## Zn2HgIn3P3S3 (space group Cm)
WC results
remark: doubtful: it includes the strain energy of another functional's geometry
HgInPS–ZnInPS mixing energy (R3m endmembers as reference): -6.496 meV atom⁻¹

## CsBr, (10-10)-cut slab, about 13 Å thick, with Rb for the outermost Cs
r2SCAN meta-GGA results
electron affinity (EA): 0.75 eV

## Ti2Cr2AlC3 (space group P63/mmc, #194), Mn(Cr), 25% Mn
GGA-PBEsol results
DOS near E_F (about ±0.4 eV): 0.501 states/eV per atom
electron spin polarization in an energy window around E_F: 3.38 %
total magnetic moment per cell: 4.12 μB
maximum local spin moment: 1.596 μB

## IrPd3 (100) (space group I4/mmm, #139), 7.8 Å film
r2SCAN meta-GGA results
electron work function: 5.23 eV